Within r²SCAN on HSE06 geometries, Zn at the La position in hexagonal La<sub>2</sub>O<sub>3</sub> (charge +1, spin 1, about Cs symmetry, nucleus: La with 7 O at 2.34 to 2.80 Å, 2.76 Å from the atom with the most spin, mean of 2 alike) (remark: a lower, rearranged state exists; the isotropic part lacks core polarization) is found to have a ¹³⁹La Fermi contact hyperfine coupling of -8.96 MHz and a ¹³⁹La dipolar hyperfine term A<sub>dip</sub> (A∥ = A<sub>iso</sub> + 2A_dip) of 0.67 MHz.
A H–La defect pair (H<sub>i</sub>–La<sub>Zr</sub>) in monoclinic ZrO<sub>2</sub> (P2<sub>1</sub>/c) (charge -1, spin 1/2, about C1 symmetry, nucleus: La with 7 O at 2.26 to 2.46 Å, part of the defect, 3.61 Å from the atom with the most spin) was studied in r²SCAN on HSE06 geometries (remark: hardly checked against measurements for such a metal; this charge is never the stable one; the isotropic part lacks core polarization), where its ¹³⁹La Fermi contact hyperfine coupling equals -4.99 MHz and its ¹³⁹La dipolar hyperfine term A<sub>dip</sub> (A∥ = A<sub>iso</sub> + 2A_dip) equals 0.54 MHz.